DFT results

According to GGA-PBEsol, B20 RuGe (P213) has a volume per atom of 14.1 Å^3/atom.